First-principles data

crystal & space group & functional & result \\
\hline
intermetallic CoNi₁₂Rh₃ & No. 123 & r2SCAN & DOS at the Fermi level 1.04 per eV per atom \\
GdCrF₆ (gadolinium chromium fluoride) & No. 148 & r2SCAN+U shifted to the HSE06 gap & index of refraction at 589 nm for light polarized perpendicular to the c-axis 1.50; RI at 589 nm (along c) 1.51 \\